Computed values

When an unsupported (001) film with a thickness of 0.55 nm, made of hafnium disilicide (HfSi$_2$) (Cmcm) (number of atomic layers N = 3) is calculated with DFT-r2SCAN, the relaxed interlayer spacing (layers 1 and 2 from the top) is 1.809 Å and the relaxed interlayer spacing (layers 2 and 3 from the top) is 1.809 Å.
We ran DFT-r2SCAN on an unsupported (10$\bar{1}$0) film with a thickness of 1.68 nm, made of dipalladium silicide (Pd$_2$Si) (P$\bar{6}$2m) (atomic layers: 21, termination: Pd on Si (both surfaces), as-cut outer layer spacing: 0.34 Å) and found that its relaxed interlayer spacing (layers 1 and 2 from the top) is 0.261 Å, its relaxed interlayer spacing (layers 2 and 3 from the top) is 0.197 Å and its relaxed interlayer spacing (layers 3 and 4 from the top) is 1.537 Å.
We ran DFT-r2SCAN on an unsupported (111) film with a thickness of 0.76 nm, made of cobalt monosilicide (CoSi) (P2$_1$3) (asymmetric 12-layer slab, Co-terminated top cut 0.71 Å above the underlying Si layer, ordered N adlayer of 3 atoms nm⁻² on top) (remark: magnetic here, unlike the bulk, perhaps spuriously) and found that its relaxed interlayer spacing (layers 1 and 2 from the top) is 0.244 Å, its relaxed interlayer spacing (layers 2 and 3 from the top) is 0.977 Å and its relaxed interlayer spacing (layers 3 and 4 from the top) is 0.881 Å.
When an unsupported (0001) film with a thickness of 2.06 nm, made of Al$_3$Pd$_2$ (P$\bar{3}$m1) (atomic layers: 20, termination: Al on Pd (both surfaces), as-cut outer layer spacing: 1.02 Å) is calculated with DFT-r2SCAN, the relaxed interlayer spacing (layers 1 and 2 from the top) is 0.868 Å, the relaxed interlayer spacing (layers 2 and 3 from the top) is 0.739 Å and the relaxed interlayer spacing (layers 3 and 4 from the top) is 0.965 Å.
We ran DFT-r2SCAN on an unsupported (10$\bar{1}$0) film with a thickness of 1.9 nm, made of Al$_3$Pt$_2$ (P$\bar{3}$m1) (16 atomic layers, symmetric Al termination) and found that its relaxed interlayer spacing (layers 1 and 2 from the top) is 1.196 Å, its relaxed interlayer spacing (layers 2 and 3 from the top) is 1.207 Å and its relaxed interlayer spacing (layers 3 and 4 from the top) is 1.162 Å.
We ran DFT-r2SCAN on an unsupported (0001) film with a thickness of 1.32 nm, made of niobium disilicide (NbSi$_2$) (P6$_2$22) (number of atomic layers N = 6) and found that its relaxed interlayer spacing (layers 1 and 2 from the top) is 2.193 Å, its relaxed interlayer spacing (layers 2 and 3 from the top) is 2.206 Å and its relaxed interlayer spacing (layers 3 and 4 from the top) is 2.197 Å.
We ran DFT-r2SCAN on an unsupported (001) film with a thickness of 1.17 nm, made of tantalum monoarsenide (TaAs) (I4$_1$md) (asymmetric slab of 8 atomic layers, ordered O adlayer (8.4 atoms/nm²) on the Ta-terminated top surface) and found that its relaxed interlayer spacing (layers 1 and 2 from the top) is 1.205 Å, its relaxed interlayer spacing (layers 2 and 3 from the top) is 1.904 Å and its relaxed interlayer spacing (layers 3 and 4 from the top) is 0.999 Å.
We ran DFT-r2SCAN on an unsupported (100) film with a thickness of 1.28 nm, made of nickel monosilicide (NiSi) (Pnma) (20 atomic planes, both surfaces ending in Si 0.87 Å above the adjacent Ni plane as cut, ordered Cl overlayer adsorbed on the upper surface at a coverage of 5.4 atoms nm⁻²) and found that its relaxed interlayer spacing (layers 1 and 2 from the top) is 0.770 Å, its relaxed interlayer spacing (layers 2 and 3 from the top) is 0.103 Å and its relaxed interlayer spacing (layers 3 and 4 from the top) is 0.811 Å.
When a free-standing 1.05 nm thick (001) film of Ni2Si (Pnma) (18 atomic layers, both faces Ni-terminated and cut 0.64 Å above the next Si layer) is calculated with DFT-r2SCAN, the relaxed interlayer spacing (layers 1 and 2 from the top) is 0.447 Å, the relaxed interlayer spacing (layers 2 and 3 from the top) is 0.411 Å and the relaxed interlayer spacing (layers 3 and 4 from the top) is 0.790 Å.